Within r²SCAN+rVV10, a CuInP2S6-type monolayer of CuGaP2S6 in its polar form (the polar form is taken with its dipole pointing up, in an applied vertical field D/ε0, positive upward, atoms held fixed, steps are vacuum above minus below, without the applied field's own drop) (remark: not checked against measurements) is found to have a ΔV at D/ε0 = 2 V/nm of 1479.1 mV.